Simulation summary

r2SCAN+rVV10 predicts that hexagonal Hf2S(0001) on orthorhombic InVO4(010) (remark: this method failed a lab check: work of separation) has a work of separation of 4.22 J m-2.
r2SCAN+rVV10 predicts that cubic MgAg(100) on orthorhombic Sr3As4(110) (remark: this method failed a lab check: work of separation) has a work of separation of 1.13 J m-2.
r2SCAN+rVV10 predicts that rock-salt PaN(110) on body-centered tetragonal In(110), coincidence cell 3 has a work of separation of 1.58 J m-2, a shortest interatomic distance across the interface of 2.77 Å and a work function difference (PaN minus In) of -1.24 eV.
r2SCAN+rVV10 with HSE06 band edges gives I-42d AgAlTe2(101) on F-43m ZnSe(110) a valence band offset of AgAlTe2 with respect to ZnSe of 0.624 eV and a conduction band offset of AgAlTe2 with respect to ZnSe of 0.245 eV.
r2SCAN+rVV10 predicts that P4/nmm InBi(001) on Fm-3m SrS(100) has a shortest interatomic distance across the interface of 3.47 Å and an interfacial dipole of 0.540 eV.
r2SCAN+rVV10 gives monoclinic Nb2Se(001) on ferroelectric orthorhombic HfO2(110) (remark: this method failed a lab check: work of separation) a work of separation of 1.30 J m-2.
r2SCAN+rVV10 gives a film of NiAl(110) on HfO2(001) (tetragonal zirconia structure) an interface distance d_int of 2.04 Å.
r2SCAN+rVV10 gives fcc Au(111) on rhombohedral LiTaO3(11-20) a shortest interatomic distance across the interface of 2.29 Å and an interfacial dipole of 0.471 eV.
DFT (r2SCAN) predicts that the AuSi/amorphous HfO2 interface (remark: a learned potential made the glass) has a work function Φ of the detached electrode of 4.83 eV and an unrelaxed work of separation of 1.77 J m-2.
r2SCAN+rVV10 predicts that orthorhombic GeF2(100) on ferroelectric orthorhombic ZrO2(100) has a work of separation of 0.910 J m-2, a shortest interatomic distance across the interface of 1.89 Å and an interfacial dipole of 0.128 eV.
r2SCAN+rVV10 predicts that P63/mcm Nb5N6(0001) on P63/mmc Ti3AlC2(0001) has a work of separation of 2.22 J m-2, a shortest interatomic distance across the interface of 3.10 Å and a work function difference (Nb5N6 minus Ti3AlC2) of -1.36 eV.
r2SCAN+rVV10 with HSE06 band edges predicts that cubic NaF(100) deposited on cubic GaSb(110) has a valence band offset of NaF with respect to GaSb of -3.85 eV and a conduction band offset of NaF with respect to GaSb of 4.37 eV.
r2SCAN+rVV10 gives tetragonal AlInAs2(001) [zincblende (100)] on tetragonal BaMoO4(001) a work of separation of 0.756 J m-2, a shortest interatomic distance across the interface of 2.39 Å and an interfacial dipole of 1.02 eV.
r2SCAN+rVV10 gives rhombohedral GeTe(11-20) on cubic InAs(110) a work of separation of 0.826 J m-2, a shortest interatomic distance across the interface of 2.67 Å and an interfacial dipole of 0.249 eV.
r2SCAN+rVV10 with HSE06 band edges gives Mg(OH)2 on SnS (remark: this method failed a lab check: barrier for holes) a valence band offset of SnS with respect to Mg(OH)2 of 0.731 eV.
r2SCAN+rVV10 with HSE06 band edges gives tetragonal BaMoO4(112) deposited on orthorhombic Sb2S3(101), coincidence cell 3 a valence band offset of BaMoO4 with respect to Sb2S3 of -2.36 eV and a conduction band offset of BaMoO4 with respect to Sb2S3 of 1.38 eV.
G0W0 with spin-orbit coupling predicts that palmierite-type Ba3Nb2O8 has a theoretical Eg of 6.71 eV.
r2SCAN+rVV10 gives fcc Au(110) on orthorhombic Sr3GeO(100) (remark: this method failed a lab check: work of separation) a work of separation of 2.35 J m-2.
DFT (r2SCAN) predicts that MnCo2Ga8 [Cmmm] has a G of 54 GPa and an elastic modulus (E) of 135 GPa.
r2SCAN+rVV10 predicts that tetragonal TaO2(110) on trigonal Pd3P2S8(0001) has a shortest interatomic distance across the interface of 2.34 Å and an interfacial dipole of -1.44 eV.
r2SCAN+rVV10 predicts that body-centered tetragonal In(110) on rhombohedral KErTe2(11-20), coincidence cell 4 has a shortest interatomic distance across the interface of 2.95 Å and an interfacial dipole of 0.389 eV.
r2SCAN+rVV10 predicts that hexagonal VB2(10-11) on hexagonal TlInS2(0001) has a shortest interatomic distance across the interface of 2.66 Å and an interfacial dipole of 1.31 eV.
r2SCAN+rVV10 with HSE06 band edges predicts that the Cd(10-10)/single-layer ZrSe3 contact (remark: the sheet didn't stay whole; this method failed a lab check: a barrier's change between two contacts, against spectra) has a ΦBn of 0.441 eV and a ΦBp of 0.783 eV.
r2SCAN+rVV10 predicts that cubic RuS2(100) on orthorhombic SrZrO3(010) has a work of separation of 1.03 J m-2, a shortest interatomic distance across the interface of 2.37 Å and an interfacial dipole of 0.300 eV.